Computed values

formula; symmetry; functional; result; measured
ZnSe (zinc selenide); -; PBE+D3(BJ); B0 63 GPa; bulk modulus = 61.8 GPa
SnGeSe₄; P3̄m1, no. 164; LDA (VWN); computed band-gap energy 0.00 eV; -